Calculated properties

MEAM (force field) run on CoCu2 in Fm-3m, #225, (110) slab, 3.9 Å thick film finished: surface formation energy = 0.82 J m-2
MACE-MPA-0 (machine-learned potential) run on WMo in Cmmm, #65, (100) slab, 11.1 Å thick film finished: surface formation energy = 3.65 J m-2